Computed values

SiO2(101) (α-cristobalite, 4.9 single silanols/nm²), band of the Si-O stretch of OH bonded to Si (mixed with the motion of the slab's own bonds; bend of OH bonded to Si; one mode per cell) at the reacting site before the step O-HfCl3* + NH3 → O-HfCl2(NH2)* + HCl (earlier: HfCl4 binds at O-H and loses Cl as HCl), slab model with a cell area of 1.6 nm² by r2SCAN+rVV10 (remark: such values missed their lab check in r2SCAN+rVV10) → harmonic vibrational wavenumber ν̃ 967 cm⁻¹, harmonic frequency of the deuterated isotopologue (D replacing H) 944 cm⁻¹
otherwise hydrogen-saturated 2×1 silicon (001) surface, band of the bend of CH bonded to C and Si (the 2nd highest in wavenumber of 3 such; one mode per cell) at the reacting site after the step C2H2(g) → C2H2* (at the two atoms of one dimer (bare Si and bare Si)), slab model with a cell area of 2.4 nm² by rev-vdW-DF2 (remark: the product may have lower forms) → harmonic vibrational wavenumber ν̃ 1015 cm⁻¹
hydroxylated m-HfO2(-111) with 2.3 terminal and 2.3 bridging OH groups per nm², band of the Hf-O stretch of OH bonded to Hf (one mode per cell) at the reacting site before the step (O)2HfCl2* + H2O → (O)2HfCl(OH)* + HCl (earlier: HfCl4 binds at O-H and loses Cl as HCl, then the grafted group loses Cl as HCl to another O-H), slab model with a cell area of 1.3 nm² by r2SCAN+rVV10 (remark: such values missed their lab check in r2SCAN+rVV10) → harmonic vibrational wavenumber ν̃ 583 cm⁻¹, harmonic frequency of the deuterated isotopologue (D replacing H) 578 cm⁻¹
4H-SiC [P63mc], Cl on C's site next to interstitial O, 4H polytype, charge -1, Cs symmetry, local vibrational mode: the only one found about its light atoms by HSE06 at r2SCAN's lattice (remark: further local modes may be missing) → ω_harm 1050 cm⁻¹
AlN(10-10), with one NH2 on each top Al and one H on each top N, band of the scissor of NH2 bonded to Al (2 modes per cell) at the reacting site before the step N-H* + SiMe3(NMe2) → N-SiMe3* + HNMe2, 0.9 nm² cell by r2SCAN+rVV10 → harmonic freq. (intensity-weighted avg.) 1564 cm⁻¹, harmonic frequency of the deuterated isotopologue (D replacing H) 1156 cm⁻¹
hydroxylated α-Al2O3(0001), with 15.3 bridging OH per nm², band of the symmetric Si-H stretch of SiH3 bonded to O (one mode per cell) at the reacting site after the step O-H* + SiH3(NSi2H6) → O-SiH3* + disilazane, 1.4 nm² cell by PBEsol (remark: such values missed their lab check in r2SCAN+rVV10; the product may have lower forms) → harmonic vibrational wavenumber ν̃ 2128 cm⁻¹
β-Si3N4(0001) with 6.0 NH2 and 6.0 NH per nm², band of the umbrella of CH3 bonded to N (mixed with the antisymmetric deformation of CH3 bonded to Si; 2 modes per cell) at the reacting site after the step N-H* + SiMe3(NMe2) → N-SiMe2(NMe2)* + CH4, 1.5 nm² cell by r2SCAN+rVV10 (remark: such values missed their lab check in r2SCAN+rVV10; the product may have lower forms) → harmonic freq. (intensity-weighted avg.) 1445 cm⁻¹, harmonic frequency of the deuterated isotopologue (D replacing H) 1098 cm⁻¹
wurtzite GaN [P63mc], Ca on Ga's site next to P on N's site, charge +1, C1 symmetry, local vibrational mode: the highest of 3, in a phonon gap by PBEsol at r2SCAN's lattice (remark: its lab check passed, but had no case like this) → ω_harm 481 cm⁻¹
gaseous AlHFCl⁺, doublet, cation of: chlorofluorohydridoaluminium by ωB97X-D3(BJ) → mode 1 harmonic frequency (6 modes sorted low to high) 158 cm⁻¹, mode 2 harmonic frequency (6 modes sorted low to high) 242 cm⁻¹, mode 3 harmonic frequency (6 modes sorted low to high) 429 cm⁻¹, mode 4 harmonic frequency (6 modes sorted low to high) 579 cm⁻¹, mode 5 harmonic frequency (6 modes sorted low to high) 976 cm⁻¹, mode 6 harmonic frequency (6 modes sorted low to high) 1287 cm⁻¹
hydroxylated (111) surface of bixbyite In2O3 with a bridging OH density of 3.4 nm⁻², band of the bend of OH bonded to three In (the lower in wavenumber of 2 such; one mode per cell) at the reacting site after the step O-H* + MoO2Cl2 → O-MoO2Cl* + HCl, slab model with a cell area of 1.8 nm² by rev-vdW-DF2 (remark: such values missed their lab check in r2SCAN+rVV10; the product may have lower forms) → harmonic vibrational wavenumber ν̃ 565 cm⁻¹
Ge(100)-2×1 saturated with one OH and one H per dimer (OH groups aligned on one side of the row), band of the O-H stretch of OH bonded to Ge (4 modes per cell) at the reacting site before the step O-H* + SiMe3(NMe2) → O-SiMe3* + HNMe2, slab model with a cell area of 1.3 nm² by r2SCAN+rVV10 → harmonic freq. (intensity-weighted avg.) 3758 cm⁻¹, anharmonic frequency (Morse estimate) 3570 cm⁻¹, harmonic frequency of the deuterated isotopologue (D replacing H) 2736 cm⁻¹
gaseous AlHFCl⁻, doublet, anion of: chlorofluorohydridoaluminium by ωB97X-D3(BJ) → mode 1 harmonic frequency (6 modes sorted low to high) 187 cm⁻¹, mode 2 harmonic frequency (6 modes sorted low to high) 398 cm⁻¹, mode 3 harmonic frequency (6 modes sorted low to high) 574 cm⁻¹, mode 4 harmonic frequency (6 modes sorted low to high) 606 cm⁻¹, mode 5 harmonic frequency (6 modes sorted low to high) 703 cm⁻¹, mode 6 harmonic frequency (6 modes sorted low to high) 1710 cm⁻¹
gaseous AlHCl, name: chlorohydridoaluminium by ωB97X-D3(BJ) → mode 1 harmonic frequency (3 modes sorted low to high) 513 cm⁻¹, mode 2 harmonic frequency (3 modes sorted low to high) 578 cm⁻¹, mode 3 harmonic frequency (3 modes sorted low to high) 1847 cm⁻¹
hafnium zirconate (HfZrO4) [#7], H interstitial complexed with interstitial O (H_i–O_i), polar orthorhombic phase, Hf and Zr in alternate (001) planes, charge -1, at a 3-fold site of O, C1 symmetry, local vibrational mode: the 2nd highest of 3 found about its light atoms, a bend or wag of H across its bond to O by RPBE at r2SCAN's lattice (remark: further local modes may be missing) → ω_harm 1100 cm⁻¹